Compound	Symmetry	Case	Theory	Result
PtAgCu2(100) surface	I4/mmm	8.0 Å thick	DFT-PBEsol	WF 4.95 eV
Ti2SnPtS8	P3m1	neutral missing S atom (VS) (site 1 of 8), 36 atoms per supercell	DFT-r2SCAN	calculated maximum bandgap in the neighbourhood of the Fermi energy 0.201 eV; calculated HOMO-LUMO gap 0.000 eV